r2SCAN predicts that La₆Co₂Al in Immm, No. 71 has an imaginary dielectric function ε2 (interband only) at 3 eV of 14 and an imaginary dielectric function ε2 (interband only) at 5 eV of 5.3.

r2SCAN gives Sn5O2(PO4)2 in P-1 an elastic tensor component C24 of 0.9 GPa, an elastic tensor component C25 of 0.8 GPa, an elastic tensor component C26 of 4.8 GPa, an elastic tensor component C34 of 4.1 GPa, an elastic tensor component C35 of 1.2 GPa and an elastic tensor component C36 of -2.4 GPa.

r2SCAN+rVV10 gives Rb3CaPb2Cl9 in P-3m1 a me* (DOS) of 0.83 m₀, a conduction-band effective DOS at room temperature of 1.9e+19 per cm³, a gap to the next-higher conduction band of 0.00 eV, a valence-band hole effective mass of 0.72 m₀, a valence-band density-of-states effective mass of 0.67 m₀ and a valence band effective density of states Nv at room temperature of 1.4e+19 per cm³.

r2SCAN predicts that YSc2ZrS4 in P2/m has an elastic tensor component C11 of 183 GPa, an elastic tensor component C12 of 62.0 GPa, an elastic tensor component C13 of 91.0 GPa, an elastic tensor component C22 of 182 GPa, an elastic tensor component C23 of 90.8 GPa and an elastic tensor component C33 of 153 GPa.